Calculated properties

LDA run on Pb2Sn2Se3Te (Amm2) finished: theoretical band gap = 0.00 eV
PBEsol run on Pt5Cu7 (C2/m), (010) surface, 8.1 Å film finished: theoretical band gap = 0.00 eV
r²SCAN+D4 run on HgBi₂ (P3̄m1, No. 164), (101̄1) surface, 9.4 Å thick finished: theoretical band gap = 0.00 eV
HSE03+SOC run on yttrium scandate (YScO₃) (R3̄, No. 148), (101̄1) surface, 4.5 Å thick finished: theoretical band gap = 3.49 eV [expt.: YScO3 (amorphous): band gap 6.0 eV (film)]